DFT results

Formula	Space group	System	Functional	Remark	Result
TiWMoCo	Imm2	-	DFT (r2SCAN)	-	density of states within about 0.2 eV of the Fermi energy 0.716 states/eV per atom; ⟨vF⟩ 4.168 10⁵ m/s; spin polarisation near the Fermi level 22.02 %; largest on-site spin moment 1.513 μ_B
C8H6N2O2Te4	P-1	-	TASK	-	calculated electronic band gap 0.00 eV
CsCl-type NiHf	-	-	DFT (r2SCAN)	-	density of states within about 0.2 eV of the Fermi energy 0.821 states/eV per atom; ⟨vF⟩ 5.035 10⁵ m/s; Voigt–Reuss–Hill shear modulus 42.40 GPa; Young's modulus E in the Hill approximation 117.0 GPa; single-crystal elastic constant C11 215.0 GPa; single-crystal elastic constant C12 136.0 GPa
CoPtBr6	C2/m	treated as non-magnetic	DFT (r2SCAN)	doubtful: it includes the strain energy of another functional's geometry	total energy with respect to the ferromagnetically initialised solution 869.4 meV per Co atom
La2Cu2S5	P42/m	-	DFT (PBEsol)	-	cell volume per atom 21.3 Å3/atom
Hf2Mn3Ga	R-3m	-	DFT (r2SCAN)	-	cell volume per atom 14.3 Å3/atom
PbTa2O2F8	P-1	-	hybrid DFT (HSE06)	-	calculated smallest valence-to-conduction band gap at the same k-point 6.074 eV
C6H18BGaO	P21/c	under an applied pressure of 0.5 GPa	rVV10	-	calculated smallest valence-to-conduction band gap at the same k-point 5.310 eV
MnRu2PtNi4	P4/mmm	-	DFT (r2SCAN)	doubtful	Voigt–Reuss–Hill shear modulus 82.23 GPa; Young's modulus E in the Hill approximation 215.0 GPa; single-crystal elastic constant C11 248.0 GPa; single-crystal elastic constant C12 155.0 GPa; single-crystal elastic constant C13 149.3 GPa; single-crystal elastic constant C33 271.1 GPa
CaAgAsS4	C2	-	DFT (LDA)	doubtful: it includes the strain energy of another functional's geometry	energy difference ΔE with respect to the I-4 arrangement having 100% dissimilar-atom pairs -38.33 meV/atom
NbCo3Ge2	P4/mmm	-	PBEsol+SOC	-	density of states within about 0.2 eV of the Fermi energy 0.742 states/eV per atom; largest on-site spin moment 0.445 μ_B; largest orbital moment magnitude on any atom 0.023 μ_B
Hf3MoCo2Ge3	Amm2	-	DFT (PBEsol)	without LO-TO splitting	maximum zone-center phonon frequency (no LO-TO splitting) 291 cm⁻¹